At the r2SCAN+rVV10 level, Hf0.5Zr0.5O2:Y (Pca2₁, 6.25% cation-site substitution, 1.56% of O sites vacant for charge balance) (clamped to the polar phase's (001) plane at -3% biaxial strain, in its own lowest orientation, one quasi-random Hf15Zr15Y2O63 cell) shows an effective coordination number of Y of 6.3, a mean bond length of Y of 2.248 Å, an effective coordination number of Hf of 6.7, a mean bond length of Hf of 2.122 Å, an effective coordination number of Zr of 6.6 and a mean bond length of Zr of 2.133 Å.
At the HSE06//r2SCAN+rVV10 level, the removal of one surface atom as H2O(g) on HF-exposed hydroxylated m-HfO2(001) (starting surface 7.6 bridging OH/nm², HF uptake 3.8 per nm²) (1.05 nm² cell) (remark: not checked against measurements; an upper bound) shows a removal energy (at the easiest site found, with any ligands taken from the surface) of 1.17 eV.
At the PBEsol ΔSCF on r2SCAN+rVV10 geometries level, an O atom (in OH; bonded to H, and to Si of the surface; donating an H bond to O) of reacted H2O2 (split into OH (on Si) and CH4O (with CH3 from the slab, with no bond to the surface)) on amorphous SiO2 bearing 4.1 silicon-bound CH3 groups per square nanometer (coverage 0.69 per nm²) (remark: not checked against measurements; one small patch, and a learned potential made the glass; other products may be lower) shows a core-level O 1s binding-energy shift (relative to O bonded to H and O in gaseous H2O2) of -4.03 eV.
According to r2SCAN ΔSCF on r2SCAN+rVV10 geometries, a surface Al atom (bonded to 3 O and H; 0.4 Å above the adsorbate-free surface's top heavy atom) beside intact adsorbed SiH2I2 on bare α-Al2O3(0001) (coverage 0.73 per nm²) (remark: its lab check passed, but had no case like this; its calibration, in a metal, may not carry over; at best metastable, as a reacted form is lower) has a core-level Al 2p3/2 binding energy (from the vacuum level of the adsorbate-free surface, calibrated to one measured line) of 79.17 eV.
At the HSE06 level, an O vacancy with added N near the interface of amorphous Al2O3 on amorphous InGaZnO4 (2.5 Å into the amorphous InGaZnO4 from interface 2) (remark: one site in one model; a nearby site is lower; a lower state of another sort isn't counted; includes a wider rearrangement of the stack; not checked against measurements) shows a binding energy (positive if bound) relative to a free N atom (charge +1 before and after) of 5.22 eV.
According to RPBE//rev-vdW-DF2, the decomposition of adsorbed C6H6 to an adsorbed CCHCHCHCHCH ring and an adsorbed hydrogen atom on Ru(10-11) has an activation barrier from the adsorbed reactant of 0.61 eV and an energy of the transition state relative to the gas-phase reactant of -0.22 eV.
According to HSE06, As on Si's site in beta-Si3N4 [P63/m] (charge -2, spin 1/2, about C1 symmetry, nucleus: Si with 4 N at 1.64 to 1.78 Å, 3.54 Å from the atom with the most spin) (remark: this charge is never the stable one) has a net spin on the atom (in its Voronoi cell) of 0.014 electrons, a net p spin on the atom (in its PAW sphere) of 0.004 electrons and a net d spin on the atom (in its PAW sphere) of 0.005 electrons.
According to dielectric-dependent range-separated hybrid r2SCAN, a double tellurium vacancy on neighbouring sites of one atomic plane in unsupported monolayer GaTe has a most stable charge with Fermi level in mid gap of 0.00 e, a highest stable charge of 2 e and a lowest stable charge of -2 e.
According to HSE06 ΔSCF on r2SCAN+rVV10 geometries, a C atom (in CH3Ga; bonded to 3 H and Ga) of the adsorbed product of the step O-H* + O-GaMe2* → (O)2GaMe* + CH4 (earlier: GaMe3 binds at O-H and loses Me as CH4) on a-InGaZnO4 (6.9 OH/nm²) (coverage 0.86 per nm²) (remark: not checked against measurements; one small patch, and a learned potential made the glass; the surface is metastable, as it has a lower form; the product may have lower forms) has a core-level C 1s binding-energy shift (relative to C bonded to 3 H and Ga in gaseous GaMe3) of -0.42 eV.
At the optB86b-vdW level, a 5-layer stack of BN in Ab Bc Ca Bc Ab stacking (sites lettered from the bottom, anions in capitals) (remark: not checked against measurements) shows a valence band maximum relative to the vacuum above of -6.008 eV and a conduction band minimum relative to the vacuum above of -1.889 eV.
At the r2SCAN ΔSCF level, an N atom (bonded to 5 Ti at 2.03 to 2.13 Å; 3.5 Å from the defect's centre; in the electrode's outer plane against the amorphous HfO2) at Si on Hf's site (3.4 Å into the amorphous HfO2 from the electrode's outer plane) in a stack of amorphous HfO2 and amorphous SiO2 between TiN(001) electrodes with 1.7 more O per nm² (remark: atoms' shifts narrowly missed their lab check; one small model of the interface; includes a wider rearrangement of the stack) shows a core-level N 1s binding energy (from the Fermi level, calibrated to one measured line) of 396.60 eV and a core-level N 1s binding-energy shift (relative to the mean line inside the electrode without the defect) of -0.58 eV.
At the B2GP-PLYP-D3(BJ)//ωB97X-D3(BJ) level, dissociative electron attachment to gas-phase SnCl3(OSiH3) forming SiH3O⁻ and SnCl3 (remark: not checked against measurements) shows a thermochemical threshold energy at 0 K of 0.67 eV.
According to r2SCAN, TiN [Fm-3m] (in tension along [110], other stresses relaxed) has a Young's modulus (at small strain) of 484 GPa.
At the r2SCAN+rVV10 level, an isolated slab with 3 metal-atom layers built from bulk antipolar Pbca ZrO2 in the (211) orientation (indexed on a 10.1 × 5.3 × 5.1 Å cell, bare) (remark: not checked against measurements) shows an effective coordination number in cation layer 1 (counted from the surface, mean of both faces) of 5.7 and an effective coordination number in cation layer 2 (counted from the surface, mean of both faces) of 6.8.
According to harmonic transition-state theory on optB88-vdW//rev-vdW-DF2, the TaN(10-11) surface reaction Ta(NH)Br5* → Ta(NH)Br4* + Br* (ε phase, N-terminated slab) (remark: the same calculation in rev-vdW-DF2 missed its lab check on barriers) has a log10 of the forward rate constant in s⁻¹ (200 °C) of 12.1, a log10 of the forward rate constant in s⁻¹ (300 °C) of 12.1, a log10 of the forward rate constant in s⁻¹ (400 °C) of 12.2 and a log10 of the backward rate constant in s⁻¹ (300 °C, per site at unit coverages) of -14.1.
According to r2SCAN on r2SCAN+rVV10 geometries, the reaction Si-O + NH3 → Si-NH2 + H-O of one molecule with one Si-O bond in SiOₓ glass (x = 1.75, simulated as Si40O70) (lowest found in a search over such bonds) (remark: barely checked against measurements; the glass is a bond-switching model; probably about 0.2 eV too low, to judge by coupled cluster on molecules) has a transition-state energy (relative to the free gas and the empty glass) of 0.61 eV.
At the PBEsol ΔSCF on r2SCAN+rVV10 geometries level, a Cl atom (bonded to Al, and to Ru of the surface; one of 2 alike) of intact adsorbed AlCl3 on bare RuAl(110) (coverage 1.00 per nm²) (remark: its lab check passed, but had no case like this; at best metastable, as a reacted form is lower) shows a core-level Cl 2p3/2 binding energy (from the Fermi level, calibrated to one measured line) of 198.92 eV.
At the r2SCAN level, an unsupported (111) film with a thickness of 1.1 nm, made of Rh [Fm-3m] (5 atomic layers, with 8 Cl atoms/nm² adsorbed in an ordered layer on the top face, 300 K, current along [1-21]) (remark: not checked against measurements; the adsorbed atoms are so close that they probably repel and overlap) shows a ballistic conductance per width of 21.8 G₀/nm, a ballistic conductance per cross-sectional area of 1.54 ×10¹⁵ S/m², a ratio to the bulk's ballistic conductance per area of 0.667 and a ratio to the bulk's conductivity (at the same constant relaxation time) of 0.471.
According to r2SCAN+rVV10, the etch step (*Ge)(*GeH)(*Si)Si(OH) + HCl(g) → (*Ge)(*GeH)(*Si)SiCl + H2O(g) (HCl replacing OH) on dimerized Si0.5Ge0.5(100) with OH at the Si end and H at the Ge end of each dimer, on alternating sides of the row (at the Si that starts bonded to O at 1.66, Si at 2.36, Ge at 2.40 and Ge at 2.47 Å, whose 1.66 Å bond breaks, 1.22 nm² cell) (remark: one random arrangement of the alloy) has a Si-Cl distance at the transition state (a bond that the reaction forms) of 2.59 Å, a O-H distance at the transition state (a bond that the reaction forms) of 1.00 Å, a Cl-H distance at the transition state (a bond that the reaction breaks) of 2.03 Å and a Si-O distance at the transition state (a bond that the reaction breaks) of 1.93 Å.
At the r2SCAN level, Ti at the Σ5 (210)[001] symmetric tilt grain boundary in bcc Mo (one solute atom per 0.89 nm²) (remark: not checked against measurements) shows a free-surface segregation energy from a substitutional site in bulk Mo (negative if bound) (solute at its most stable site on either fracture surface) of -0.24 eV.
According to r2SCAN, the B_Mg–Vac_O pair in MgO (in its lowest form at each charge) (remark: not checked against measurements) has a lowest principal value of the elastic dipole (positive if it expands the crystal) (charge +3, Fermi level at the valence band top) of 6.2 eV, a middle principal value of the elastic dipole (positive if it expands the crystal) (charge +3, Fermi level at the valence band top) of 10.8 eV and a highest principal value of the elastic dipole (positive if it expands the crystal) (charge +3, Fermi level at the valence band top) of 15.6 eV.
At the ωB97M-V//ωB97X-D3(BJ) level, gaseous RuO2Br2 (name: dibromodioxoruthenium) shows a ground-state spin multiplicity of 1.
According to r2SCAN, S_Al at the (112)[1-10] symmetric tilt grain boundary in θ-CuAl2 (substituting for Al 0.3 Å from the boundary plane, one solute atom per 0.83 nm²) (remark: not checked against measurements) has a segregation energy from a substitutional site in bulk CuAl2 (negative if bound) of -0.06 eV.
At the transition-state theory on rev-vdW-DF2//r2SCAN+rVV10 (no better than guessing on published processes) level, the initial uptake of dicarbonyl(cyclopentadienyl)(ethyl)ruthenium with no inhibitor on bare Ru(0001) surface relative to the β-Si3N4(0001) surface with OH and NH densities of 6.0 and 6.0 nm⁻² (precursor at 10 Pa) (remark: this method missed its lab check on sticking probabilities; first steps on ideal surfaces, not a film's selectivity; the slab has a lower form; this approach missed its lab check on selectivity; uptake on Ru(0001) may be too high) shows a log10 of the uptake rate on Ru(0001) over that on hydroxylated Si3N4 (150 °C) of 13.2, a log10 of the uptake rate on Ru(0001) over that on hydroxylated Si3N4 (250 °C) of 11.7 and a log10 of the uptake rate on Ru(0001) over that on hydroxylated Si3N4 (350 °C) of 10.6.
At the CCSD(T)//ωB97X-D3(BJ) level, the gas-phase dissociative ionization e⁻ + EtC≡CEt → CH3CH2CCCH2CH2⁺ (rearranged) + H + 2 e⁻ (parent molecule: 3-hexyne) shows a thermochemical threshold energy at 0 K of 10.97 eV.
According to CCSD(T)//ωB97X-D3(BJ), the gas-phase dissociative ionization e⁻ + SiH3(NHMe) → SiH3⁺ + NHMe + 2 e⁻ (remark: not checked against measurements) has a thermochemical threshold energy at 0 K of 12.17 eV.
At the optB88-vdW//r2SCAN+rVV10 level, HfCl4 adsorbed on a full inhibitor layer of benzaldehyde (bound by benzaldehyde → C7H5O* + ½ H2; 2.0 per nm²), less one molecule per cell, on bare W(110) (1.48 nm² cell) (remark: not checked against measurements) shows a molecular adsorption energy (negative if bound) of -2.64 eV.
At the r2SCAN+rVV10 level, Cu(100) slab, initially bare, with Br surface coverage of 1.0 atoms per square nanometre (1.01 nm² cell) shows a mean Bader charge (added Br bonded to 4 Cu) of -0.48 e and a mean Br-Cu bond length (added Br bonded to 4 Cu) of 2.575 Å.
At the CCSD(T)//ωB97X-D3(BJ) level, the fragmentation of gas-phase CH2FCH=CH2 into neutral CH2FCCH2 and the atomic hydrogen anion upon electron capture (parent molecule: 3-fluoropropene) (remark: not checked against measurements) shows a thermochemical threshold energy at 0 K of 3.93 eV.
According to r2SCAN, N on O's site in a stack of monoclinic HfO2(010) between Mo(110) electrodes with 5.6 more O per nm² (4.5 Å from the electrode's outer plane at interface 1, in the monoclinic HfO2, at a site bonded to 3 Hf, 9.4×10¹³ per cm²) (remark: one site in one model) has a number of Bader electrons that the electrode gains from the defect of -0.36, a Bader charge of the N atom of -1.68 e and a length of the N atom's shortest bond, to Hf of 2.03 Å.
At the RPBE on rescaled r2SCAN geometries level, a free-standing 0.99 nm diameter [111] nanowire of Au [Fm-3m] (31 atoms per repeat) shows a density of states at the Fermi level of 0.442 states/(eV atom).
At the DD-r2SCAN level, interstitial Rh in wurtzite GaN [P63mc] (net spin 2 μB at charge +1 and 1 μB at charge 0) (remark: one vibration describes it poorly; from an extrapolated curve; such values missed their lab check) shows a Huang Rhys factor (charge 0, from the geometry of charge +1) of 91.